DFT results

Zr replacing Ti in monoclinic TiAl$_{7}$ (P2/m) (1-in-4 replacement) was studied in HSE06 hybrid DFT, where its electronic density of states near the Fermi level (within about 0.4 eV) equals 0.363 states/eV per atom.

Within HSEsol, the (10-10) surface of BaZrO3 (R-3c) (5.1 Å film) is found to have an ionization energy of 5.34 eV.

Neutral interstitial Ar in cubic ScIrBi (F$\bar{4}$3m) (supercell of 24 atoms) was studied in HSE06 hybrid DFT, where its electronic density of states near the Fermi level (within about 0.4 eV) equals 0.551 states/eV per atom.

Within r2SCAN+rVV10, a (11-20) film of TaTiSi$_{2}$ (~7 Å thick ({110} of the parent cubic lattice), outermost Si replaced by C) is found to have an electronic density of states near the Fermi level (within about 0.2 eV) of 0.541 states/eV per atom.

Within WC, a neutral vacancy on the Zr sublattice in cubic ZrCu$_{4}$Zn (F$\bar{4}$3m) (vs. pure elements, 24 atoms/cell) (remark: doubtful: it includes the strain energy of another functional's geometry) is found to have a formation energy of 2.69 eV.

Within HISS, orthorhombic RhAsS (Pca2$_{1}$) is found to have a computed minimum direct band gap of 2.759 eV.

Within PET-OMat-S (machine-learned potential), a (110)-oriented tetragonal Mn$_{5}$ZnGa$_{4}$ surface (P4/mmm) (7.6 Å thick layer) is found to have a surface energy per unit area of 1.34 J m⁻².

a (10$\bar{1}$0)-oriented trigonal Ba$_{2}$In$_{6}$Sn surface (P$\bar{3}$m1) (11.7 Å thick layer) was studied in GGA-PBEsol, where its surface energy per unit area equals 0.50 J m⁻².

Within GGA-PBEsol, orthorhombic RbCsAu$_{4}$AsP (F222) is found to have a median photon energy of the optical transitions of 2.089 eV and a ΔE$_{mix}$ vs. I$\bar{4}$m2 RbCsAu$_{4}$P$_{2}$ and I$\bar{4}$m2 RbCsAu$_{4}$As$_{2}$ of 0.124 meV per atom.

Within DFT-LDA, cubic CaPtSi (P2$_{1}$3) is found to have a computed E$_{gap}$ of 0.00 eV.

Substitutional Hg in hcp Al (P6$_{3}$/mmc) (1-in-48 replacement) was studied in mBEEF (remark: doubtful: it includes the strain energy of another functional's geometry), where its ΔE$_{sub}$ equals 0.47 eV.

Within DFT-LDA, a (10$\bar{1}$0)-oriented trigonal SrCa$_{2}$Te$_{3}$ surface (P$\bar{3}$m1) (11.8 Å thick layer) is found to have an ionization energy of 3.65 eV.

rhombohedral Ti$_{8}$PbSi$_{3}$N$_{4}$ (R$\bar{3}$m) was studied in GGA-PBEsol, where its bulk modulus equals 172 GPa.

Within r2SCAN+SOC, the (001) surface of Sc2SbSe (Pnma) (6.7 Å film) is found to have an electronic density of states near the Fermi level (within about 0.2 eV) of 1.188 states/eV per atom.

Within HSE06 hybrid DFT, a (001)-oriented monoclinic Pd$_{5}$Al$_{2}$ surface (C2/c) (3.6 Å thick layer) is found to have a workfunction of 4.36 eV.

Within r2SCAN meta-GGA, Bi substituting for Ag in α′-Ag3In (Pm-3m) (1 in 24) (remark: doubtful) is found to have an electronic density of states near the Fermi level (within about 0.4 eV) of 0.288 states/eV per atom.

Within HSE06 hybrid DFT, a (001) film of ScPdIn$_{2}$ (thickness: approx. 11 Å, indexing: ordered cell, substitution: Sn for outermost In) is found to have a computed E$_{gap}$ of 0.00 eV.

Within r2SCAN meta-GGA, Ni substituting for Al in zinc-blende AlP (F-43m) (1 in 27) is found to have a unit-cell edge length a of 5.470 Å, a ⟨d$_{NN}$⟩ (dopant site, 4-fold coordination) of 2.290 Å and a volume change per atom of -0.523 %.

1T-TaS$_{2}$ was studied in SCAN, where its electronic density of states near the Fermi level (within about 0.4 eV) equals 0.455 states/eV per atom.

Within r2SCAN meta-GGA, Pb replacing Al in tetragonal CoPt$_{2}$Al (P4/mmm) (1-in-8 replacement) is found to have a unit-cell edge length a of 3.948 Å, a lattice parameter c of 3.640 Å, a ⟨d$_{NN}$⟩ (dopant site, 12-fold coordination) of 2.802 Å and a volume change per atom of 2.566 %.

As measured, undoped Zr3N4 (cubic Th3P4 type, I-43d) has a band gap of 1.6 eV (direct; spectroscopy combined with theory, soft X-ray spectroscopy). Within GGA-PBEsol, Pb substituting for Zr in c-Zr3N4 (I-43d) (1 in 12) is found to have a computed maximum gap around the Fermi energy of 0.333 eV and a computed gap between the highest occupied and lowest unoccupied levels of 0.333 eV.

Te replacing P (site 2 of 2) in orthorhombic MgP$_{2}$ (Pna2$_{1}$) (1-in-16 replacement) was studied in vdW-DF2, where its ΔE$_{sub}$ equals 1.32 eV.

Within r2SCAN meta-GGA, a neutral vacancy on the Sr sublattice in trigonal SrBeSbH (P3m1) (supercell of 72 atoms) is found to have an avg. 1NN radial relaxation around the defect (+ outward, − inward) of 0.040 Å and a displacement d$_{max}$ of the most displaced host atom of 0.103 Å.

Sb replacing Ta (site 2 of 2) in hexagonal Ta$_{3}$CrSe$_{8}$ (P$\bar{6}$m2) (1-in-9 replacement) was studied in HSE06 hybrid DFT (remark: not the ground state), where its electronic density of states near the Fermi level (within about 0.4 eV) equals 0.282 states/eV per atom, its spin polarization ratio near the Fermi energy equals 16.31 % and its maximum local spin moment equals 3.160 μ_B.